Computed values

## WVO4 (Cmmm)
PET-OMat-S (machine-learned potential) results
remark: doubtful: it relaxed to a cell whose proportions differ from the given one's by over 8%
GH: 81.82 GPa
E_Hill: 217.4 GPa
Poisson's ratio (Voigt–Reuss–Hill average): 0.328
polycrystalline longitudinal elastic wave velocity vl: 6.664 km/s
polycrystalline transverse sound velocity: 3.369 km/s
Debye temperature (elastic): 498.6 K

## lithium titanium tungsten oxide (Li2TiWO6) (No. 146)
PET-OMat-S (machine-learned potential) results
GH: 34.75 GPa
E_Hill: 91.78 GPa
C11: 220.3 GPa
C12: 97.06 GPa
C13: 19.94 GPa
C33: 119.1 GPa